compound & system & method & remark & result \\
\hline
pre-reactive complex for the protonolysis reaction RhF5I + HI → RhF4I2 + HF in the gas phase & doublet & ωB97X-D3(BJ) & spin-contaminated; a ground state's spin is unsure & S − S(separated reactants) at 298 K and 1 bar -120.0 J/(mol K) \\
pre-reactive complex for the protonolysis reaction AlCl3 + CH3CH2OH → Al(CH3CH2O)Cl2 + HCl in the gas phase & singlet & ωB97X-D3(BJ) & - & S − S(separated reactants) at 298 K and 1 bar -156.5 J/(mol K); net charge of the first reactant fragment from Hirshfeld population analysis -0.32 e \\
the product complex of the gas-phase ligand exchange Ni(dmap)2 + Si2H6 → NiH(dmap) + CH3N(CH3)CH2CH(CH3)OSiH2SiH3 & singlet; dmap: 1-dimethylamino-2-propoxide & ωB97X-D3(BJ) & - & S − S(separated reactants) at 298 K and 1 bar -171.2 J/(mol K); net charge of the first reactant fragment from Hirshfeld population analysis 0.06 e \\
reactant complex of the gas-phase protolysis Rh(CH2CHCHCH2)Cp + CH3C(O)OH → Rh(CH2CHCHCH2)(CH3C(O)O) + CpH & singlet & ωB97X-D3(BJ) & - & S − S(separated reactants) at 298 K and 1 bar -160.5 J/(mol K); net charge of the first reactant fragment from Hirshfeld population analysis 0.05 e \\
pre-reactive complex for the protonolysis reaction Pt(CH3)F(CO)2 + HF → PtF2(CO)2 + CH4 in the gas phase & singlet & ωB97X-D3(BJ) & - & S − S(separated reactants) at 298 K and 1 bar -122.5 J/(mol K); r_F–H (extra reactant–reactant bond) 1.51 Å; F–H Mayer BO (additional inter-reactant bond) 0.14; net charge of the first reactant fragment from Hirshfeld population analysis 0.15 e \\
reactant complex of the gas-phase abstraction Cu(iPr-amd) + Cl → Cu(CH3CH(CH3)NC(CH2)NCH(CH3)CH3) + HCl & doublet; iPr-amd: N,N'-diisopropylacetamidinate & ωB97X-D3(BJ) & - & S − S(separated reactants) at 298 K and 1 bar -112.1 J/(mol K); r_Cu–Cl (extra reactant–reactant bond) 2.12 Å; Cu–Cl Mayer BO (additional inter-reactant bond) 0.98; net charge of the first reactant fragment from Hirshfeld population analysis 0.43 e; net spin population (α − β) on the first reactant moiety 0.93 \\
the reactant complex of the gas-phase protolysis Ta(CH3O)3Cl2 + CH3OH → Ta(CH3O)4Cl + HCl & singlet & ωB97X-D3(BJ) & - & S − S(separated reactants) at 298 K and 1 bar -154.5 J/(mol K); net charge of the first reactant fragment from Hirshfeld population analysis -0.21 e \\
pre-reaction complex of the gas-phase ligand exchange SiH3Br + AlH3 → SiH4 + AlH2Br & singlet & ωB97X-D3(BJ) & - & S − S(separated reactants) at 298 K and 1 bar -115.9 J/(mol K); net charge of the first reactant fragment from Hirshfeld population analysis 0.23 e \\
pre-reaction complex of the gas-phase protolysis SnCl4 + CH3CH(CH3)OH → Sn(CH3CH(CH3)O)Cl3 + HCl & singlet & ωB97X-D3(BJ) & - & S − S(separated reactants) at 298 K and 1 bar -155.0 J/(mol K); net charge of the first reactant fragment from Hirshfeld population analysis -0.20 e \\
pre-reactive complex for the protonolysis reaction Zn(C2H5)(OH) + H2O → Zn(OH)2 + C2H6 in the gas phase & singlet & ωB97X-D3(BJ) & - & S − S(separated reactants) at 298 K and 1 bar -137.0 J/(mol K); net charge of the first reactant fragment from Hirshfeld population analysis -0.08 e \\
exit-channel complex of the protolysis InF2I(g) + HI(g) → InFI2(g) + HF(g) & singlet & ωB97X-D3(BJ) & - & S − S(separated reactants) at 298 K and 1 bar -139.3 J/(mol K); r_F–H (extra reactant–reactant bond) 1.50 Å; F–H Mayer BO (additional inter-reactant bond) 0.17; net charge of the first reactant fragment from Hirshfeld population analysis -0.06 e \\
intermediate of the gas-phase ligand exchange Ru(MeCp)2 + Al(CH3)3 → Ru(MeCp)(CH3) + Al(MeCp)(CH3)2 & singlet, with both the old and the new bonds & ωB97X-D3(BJ) & - & S − S(separated reactants) at 298 K and 1 bar -175.5 J/(mol K); r_Ru–Al (extra reactant–reactant bond) 2.72 Å; Ru–Al Mayer BO (additional inter-reactant bond) 0.17; net charge of the first reactant fragment from Hirshfeld population analysis 0.22 e \\
the reactant complex of the gas-phase ligand exchange TiH3Br + AlH3 → TiH4 + AlH2Br & singlet & ωB97X-D3(BJ) & - & S − S(separated reactants) at 298 K and 1 bar -144.4 J/(mol K); r_Ti–Al (extra reactant–reactant bond) 2.46 Å; Ti–Al Mayer BO (additional inter-reactant bond) 0.62; r_Ti–H (extra reactant–reactant bond) 1.95 Å; Ti–H Mayer BO (additional inter-reactant bond) 0.31; r_H–Al (extra reactant–reactant bond) 1.68 Å \\
pre-reactive complex for the protonolysis reaction Sc(NH2)2Br + NH3 → Sc(NH2)3 + HBr in the gas phase & singlet & ωB97X-D3(BJ) & - & S − S(separated reactants) at 298 K and 1 bar -125.7 J/(mol K); net charge of the first reactant fragment from Hirshfeld population analysis -0.27 e \\
the reactant complex of the gas-phase oxygen transfer RhCl(PF3)2 + N2O → RhOCl(PF3)2 + N2 & singlet & ωB97X-D3(BJ) & - & S − S(separated reactants) at 298 K and 1 bar -149.8 J/(mol K); net charge of the first reactant fragment from Hirshfeld population analysis -0.14 e \\
reactant complex of the gas-phase protolysis Nb((CH3)3CN)(N(CH3)2)3 + CH3CH(CH3)OH → Nb(CH3CH(CH3)O)((CH3)3CN)(N(CH3)2)2 + HN(CH3)2 & singlet & ωB97X-D3(BJ) & - & S − S(separated reactants) at 298 K and 1 bar -178.2 J/(mol K); net charge of the first reactant fragment from Hirshfeld population analysis 0.06 e \\
reactant complex of the gas-phase abstraction Sc(Me-amd)Cp2 + H → Sc(CH3NC(CH3)NCH2)Cp2 + H2 & doublet; Me-amd: N,N'-dimethylacetamidinate & ωB97X-D3(BJ) & - & S − S(separated reactants) at 298 K and 1 bar -65.0 J/(mol K); net charge of the first reactant fragment from Hirshfeld population analysis -0.01 e; net spin population (α − β) on the first reactant moiety 0.02 \\
post-reactive complex for RhCl3 + In(CH3)3 → Rh(CH3)Cl2 + In(CH3)2Cl (ligand exchange, gas phase) & singlet & ωB97X-D3(BJ) & a ground state's spin is unsure & S − S(separated reactants) at 298 K and 1 bar -201.1 J/(mol K) \\
the reactant complex of the gas-phase protolysis Ti(CH3)Cl3 + CH3OH → Ti(CH3O)(CH3)Cl2 + HCl & singlet & ωB97X-D3(BJ) & - & S − S(separated reactants) at 298 K and 1 bar -150.8 J/(mol K); net charge of the first reactant fragment from Hirshfeld population analysis -0.22 e \\
an intermediate of the gas-phase ligand exchange Sc(acac)3 + AlH3 → ScH(acac)2 + AlH2(acac) & singlet, with both the old and the new bonds, off the path; acac: acetylacetonate & ωB97X-D3(BJ) & - & S − S(separated reactants) at 298 K and 1 bar -166.6 J/(mol K); r_Sc–Al (extra reactant–reactant bond) 3.07 Å; Sc–Al Mayer BO (additional inter-reactant bond) 0.17; net charge of the first reactant fragment from Hirshfeld population analysis 0.21 e \\
pre-reaction complex of the gas-phase ligand exchange SiH3N(CH3)2 + TiCl4 → SiH2ClN(CH3)2 + TiHCl3 & singlet & ωB97X-D3(BJ) & - & S − S(separated reactants) at 298 K and 1 bar -182.8 J/(mol K); r_N–Ti (extra reactant–reactant bond) 2.33 Å; N–Ti Mayer BO (additional inter-reactant bond) 0.37; net charge of the first reactant fragment from Hirshfeld population analysis 0.16 e \\
product complex of the gas-phase abstraction Ni(tmeda)Cl2 + O → Ni(CH3N(CH2)CH2CH2N(CH3)CH3)Cl2 + OH & triplet; tmeda: tetramethylethylenediamine & ωB97X-D3(BJ) & spin-contaminated & S − S(separated reactants) at 298 K and 1 bar -122.8 J/(mol K); r_Ni–O (extra reactant–reactant bond) 2.00 Å; Ni–O Mayer BO (additional inter-reactant bond) 0.46; r_Cl–O (extra reactant–reactant bond) 2.41 Å; Cl–O Mayer BO (additional inter-reactant bond) 0.35; net charge of the first reactant fragment from Hirshfeld population analysis 0.20 e \\
pre-reaction complex of the gas-phase ligand exchange RhH2Cl + BH3 → RhH3 + BH2Cl & singlet & ωB97X-D3(BJ) & - & S − S(separated reactants) at 298 K and 1 bar -140.1 J/(mol K); r_Rh–B (extra reactant–reactant bond) 2.04 Å; Rh–B Mayer BO (additional inter-reactant bond) 0.68; r_H–B (extra reactant–reactant bond) 1.64 Å; H–B Mayer BO (additional inter-reactant bond) 0.27; net charge of the first reactant fragment from Hirshfeld population analysis 0.10 e \\
reactant complex of the gas-phase protolysis WH2Cp2 + CH3CH2OH → WH(CH3CH2O)Cp2 + H2 & singlet & ωB97X-D3(BJ) & - & S − S(separated reactants) at 298 K and 1 bar -146.5 J/(mol K); net charge of the first reactant fragment from Hirshfeld population analysis 0.07 e \\